DFT results

W2NiP3 [C2/m], (001) surface, ending in P over P and W and, on the other side, ending in W over P / DFT (r2SCAN) / surface energy averaged over both terminations: 1.89 J/m^2 / half the trace of the mean surface stress tensor (tensile positive): 0.0 N/m